Computed values

[DFT (PBEsol)] AgCuClBr(11-20) (#156), 7.9 Å thick film: surface energy = 0.05 J/m²
[r²SCAN+rVV10] hexagonal MoP(11-20), 6.4 Å thick film (remark: doubtful: it includes the strain energy of another functional's geometry): surface energy = 2.78 J/m²
[DFT (r2SCAN)] PbSnSSe(11-20) (#156), 8.2 Å thick film (remark: doubtful: it includes the strain energy of another functional's geometry): surface energy = 0.23 J/m²
[rSCAN] B1 InP(110), 7.7 Å thick film (remark: doubtful: it includes the strain energy of another functional's geometry): surface energy = 0.63 J/m² [measured: InP (F-43m): surface energy 0.86 J/m² (single crystal, (110) face, indentation bend fracture)]
[DFT (r2SCAN)] TiMo2Si6(001) (#21), 19.5 Å thick film: surface energy = 2.17 J/m²
[RPBE] ordered Sn0.5Si0.5O2(100) (#31), 7.5 Å thick film (remark: doubtful: it includes the strain energy of another functional's geometry): surface energy = 1.11 J/m²
[DFT (PBEsol)] PtCdAl4 (R-3m), (11-20) surface, 8.5 Å film: surface energy = 1.17 J/m²
[DFT (PBE)] Si3C (R3m), (11-20) surface, 6.8 Å film: surface energy = 0.93 J/m²
[DFT (PBE)] Co2GaAl2 (P3m1), (11-20) surface, 8.0 Å film (remark: doubtful: it includes the strain energy of another functional's geometry): surface energy = 1.74 J/m²
[r²SCAN+SOC] Mo3Ag2 (C2/m), (100) surface, 6.8 Å film (remark: doubtful: it includes the strain energy of another functional's geometry): surface energy = 2.87 J/m²
[vdW-DF-cx] FeCo2(001) (#63), 6.1 Å thick film (remark: doubtful: it includes the strain energy of another functional's geometry): surface energy = 2.84 J/m²
[SevenNet-0 (machine-learned potential)] BeZn2SSe2(11-20) (#156), 7.6 Å thick film: surface energy = 0.18 J/m²